DFT results

(101) face of alpha-cristobalite SiO2 carrying 4.9 hydroxyls per square nanometre as single silanols, C atom (bonded to 3 H and C; one of 3 alike) of intact adsorbed Al(OEt)3, coverage 0.61 per nm² by r2SCAN+rVV10 -> bond length C-H 1.09 Å, bond length C-C 1.51 Å, height above the adsorbate-free surface's top heavy atom 1.9 Å